DFT results

Q: What does GGA-PBEsol give for a (010) slab of Cd$_2$HgSeTe$_2$ (Cmc2$_1$, orthorhombic) (d$_{slab}$ = 3.9 Å)?
A: The surface energy is 0.2 J/m2.

Q: What does r2SCAN meta-GGA give for a (11$\bar{2}$0) slab of ScRu$_2$CoGa$_4$ (R$\bar{3}$m, rhombohedral) (d$_{slab}$ = 8.5 Å)?
A: The surface energy is 1.5 J/m2.

Q: What does r2SCAN meta-GGA give for a (100) slab of CaIrFeGe$_2$ (I$\bar{4}$m2, tetragonal) (d$_{slab}$ = 8.1 Å)?
A: The magnetic moment is 0.5 μB/atom.

Q: What does HSE06 hybrid DFT give for the point defect In$_{i}^{0}$ in In$_3$GaPSb$_3$ (P1, triclinic) (cell size N$_{atoms}$ = 32)?
A: The calculated widest gap near the Fermi level is 0.271 eV and the calculated gap between filled and empty levels is 0.000 eV.

Task: estimate the GGA-PBEsol result for a (110) slab of Co$_2$GaAl (Fm$\bar{3}$m, cubic) (d$_{slab}$ = 6.0 Å).
Answer: surface energy 2.1 J/m2

Q: What does r²SCAN+D4 give for a (100) slab of KLiMgO$_2$ (C2/m, monoclinic) (d$_{slab}$ = 9.3 Å)?
A: The ionization potential is 4.6 eV.

Task: estimate the GGA-PBEsol result for Pt2Pd4B (Fddd).
Answer: density of states within about 0.4 eV of the Fermi level 0.988 states/eV per atom

Q: What does HSE06 hybrid DFT give for the point defect In$_{Co}$ in CaF2-type CoSi$_2$ (1-in-16 replacement)?
A: The density of states within about 0.4 eV of the Fermi level is 0.239 states/eV per atom.

Q: What does PET-OMAD-S+D3(BJ) (machine-learned potential) give for HfZr$_2$S$_3$Se$_3$ (R3, rhombohedral)?
A: The elastic constant C44 is 21.74 GPa and the Poisson's ratio (Hill average) is 0.216.

Task: estimate the mTASK result for the point defect Zn$_{Ir}$ in Y$_3$Ir$_2$AgIn$_3$ (P31m, trigonal) (1-in-6 replacement).
Answer: density of states within about 0.4 eV of the Fermi level 0.486 states/eV per atom

Task: estimate the r2SCAN meta-GGA result for IrCu$_8$ (I4/mmm, tetragonal).
Answer: density of states within about 0.2 eV of the Fermi level 0.423 states/eV per atom

Task: estimate the HSE06 hybrid DFT result for the (11-20) surface of Cd4SnS4Se (R3m) (3.9 Å film) (remark: doubtful: it includes the strain energy of another functional's geometry).
Answer: surface energy 0.2 J/m2

Task: estimate the GGA-PBEsol result for Ta$_2$NbSbO$_{10}$ (Pm, monoclinic).
Answer: density 5.289 g/cm³, mean distance to the nearest neighbour 1.877 Å, lattice constant a 5.267 Å, lattice constant b 3.530 Å, lattice constant c 12.44 Å and β of the conventional cell 90.22 °

Task: estimate the r2SCAN meta-GGA result for Ce4N2Se3 (C2/c) (remark: doubtful: it includes the strain energy of another functional's geometry).
Answer: formation energy -2.1 eV/atom

Task: estimate the r2SCAN meta-GGA result for Zn substituting for Cu in TaIrCu4 (F-43m) (1 in 16).
Answer: lattice constant a 6.723 Å, mean distance from the doped site to its 6 nearest neighbours 2.382 Å and change in volume per atom 0.521 %

Task: estimate the HSE06 hybrid DFT result for Pd$_{25}$Ge$_9$ (P$\bar{3}$, trigonal).
Answer: formation energy -0.6 eV/atom

Task: estimate the r2SCAN meta-GGA result for a (100) slab of BaMgAgGe$_2$ (I$\bar{4}$m2, tetragonal) (d$_{slab}$ = 4.5 Å).
Answer: work function 2.8 eV

Q: What does rVV10 give for a neutral Ga-on-Sb antisite (next to 1 Al and 3 Ga) in Ga5Al3As6Sb2 (Pm) (32-atom cell, from the pure elements) (remark: doubtful: it includes the strain energy of another functional's geometry)?
A: The formation energy is 0.8 eV.

Task: estimate the HSE06 hybrid DFT result for a (10$\bar{1}$0)-oriented slab of FePt$_2$ (thickness: approx. 15 Å).
Answer: calculated band gap 0.0 eV

Task: estimate the optB88-vdW+SOC result for ZrSn$_3$S$_8$ (P$\bar{3}$m1, trigonal).
Answer: calculated widest gap near the Fermi level 1.021 eV and calculated gap between filled and empty levels 1.021 eV

Q: What does rev-vdW-DF2 give for Cs4Rb2SbBi (P-6m2)?
A: The calculated gap between filled and empty levels is 0.000 eV.

Task: estimate the HSE06 hybrid DFT result for the point defect v$_{In}^{0}$ (site 2 of 2) in In$_3$AlAs$_4$ (Amm2, orthorhombic) (32-atom supercell, elemental reference states) (remark: doubtful: it includes the strain energy of another functional's geometry).
Answer: formation energy 4.3 eV

Task: estimate the GGA-PBEsol result for a (110)-oriented slab of ScPtAgIn (about 12 Å thick, with mercury in place of the outermost silver).
Answer: work function 4.3 eV

Q: What does HSEsol give for the (010) surface of Hg3Zn2Se2Te3 (Cm) (6.5 Å film)?
A: The calculated smallest direct gap is 1.742 eV.

Q: What does rVV10 give for FeOBr (P2/c, monoclinic)?
A: The largest spin moment on one atom is 3.454 μB.

Task: estimate the r²SCANh result for chalcopyrite CuGaSe$_2$ (I$\bar{4}$2d, tetragonal).
Answer: calculated widest gap near the Fermi level 1.190 eV and calculated gap between filled and empty levels 1.190 eV
Experiment gives CuGaSe2 (I-42d) a band gap of 1.67 eV (chalcopyrite, direct).

Task: estimate the N12 result for the point defect Co$_{Fe}^{0}$ in FeCoHfSi$_2$ (I$\bar{4}$m2, tetragonal) (25-atom supercell, elemental reference states) (remark: doubtful: it includes the strain energy of another functional's geometry).
Answer: formation energy -0.3 eV

Task: estimate the vdW-DF-cx result for the (001) surface of SrNi4P2 (P42/mnm) (5.2 Å film).
Answer: work function 2.9 eV

Q: What does r2SCAN meta-GGA give for a (001)-oriented slab of V$_4$Pd$_5$ (about 7 Å thick, with silver in place of the outermost palladium) (remark: doubtful: this method may have relaxed the cell to another structure than the given one)?
A: The density of states within about 0.2 eV of the Fermi level is 0.712 states/eV per atom.

Q: What does r²SCAN+D3(BJ)-ATM give for the point defect v$_{Te}^{0}$ (site 2 of 7) in HgZn$_6$Te$_7$ (P1, triclinic) (28-atom supercell, elemental reference states)?
A: The formation energy is 3.4 eV.

Task: estimate the LAK result for the (001) surface of B-Ta2O5 (C2/c) (13.4 Å film).
Answer: electron affinity 5.4 eV
As measured, Ta2O5 (phase not stated) has an electron affinity of 3.2 eV.

Task: estimate the GGA-PBEsol result for the point defect Si$_{Cu}^{0}$ in ScRhCuSi$_2$ (I$\bar{4}$m2, tetragonal) (25-atom supercell, elemental reference states).
Answer: formation energy 0.1 eV